Computed values

Calculations on Re solute at the Σ17 (530)[001] symmetrical tilt GB in bcc Mo (A = 0.87 nm² per solute) with DFT-r2SCAN (remark: not checked against measurements) yield a segregation energy to the free surface, referenced to a substitutional solute in bulk Mo, most favourable site on either fracture surface (negative favours segregation) of -0.04 eV.